DFT results

## KBaHgSb (#216)
r²SCAN results
mean atomic volume: 36.0 Å3/atom

## Np2Pd2In (#127)
PBEsol results
remark: not the ground state
mean atomic volume: 21.2 Å3/atom

## MgZn5STe4Se (Pm)
HSE06 results
mean atomic volume: 27.0 Å3/atom

## MgScTa (#42)
PBEsol results
mean atomic volume: 20.3 Å3/atom

## Ba2MnB2O6 (#12)
r²SCAN results
remark: not the ground state
mean atomic volume: 13.0 Å3/atom

## MoMnIrSi (F-43m)
r²SCAN results
remark: doubtful
mean atomic volume: 13.5 Å3/atom

## Cu5Co2PtNi6 (#8)
PBEsol results
mean atomic volume: 11.1 Å3/atom

## Sc5RhGa4 (P4/mmm)
PET-OMat-S (machine-learned potential) results
mean atomic volume: 18.6 Å3/atom